Task: estimate the r2SCAN meta-GGA result for Y3Ga2Sn3 (Cmcm).
Answer: nearest neighbours (Ga–Sn) 2.88 Å, nearest neighbours (Sn–Sn) 2.90 Å, nearest neighbours (Y–Ga) 2.91 Å and nearest neighbours (Y–Sn) 3.05 Å

Task: estimate the r²SCAN+rVV10 result for Ba3Bi2Se6 (C2/m).
Answer: gap slope with pressure 7.2 meV/GPa, calculated gap slope with log volume -0.30 eV, calculated least direct gap slope with log volume 0.39 eV and hydrostatic bulk modulus 42.1 GPa

Q: What does r2SCAN meta-GGA give for the tantalum niobium boride TaNb$_{2}$B$_{2}$ (P4/mbm)?
A: The shear modulus is 186 GPa, the Young's modulus is 450 GPa, the Poisson ratio is 0.21, the density is 10.2 g/cm³, the hydrostatic bulk modulus is 255 GPa and the universal anisotropy index is 0.05.

Q: What does r²SCAN+U give for the calcium indium chromium oxide CaInCr$_{2}$O$_{8}$ (I$\bar{4}$m2)?
A: The Curie Weiss temperature is -43 K.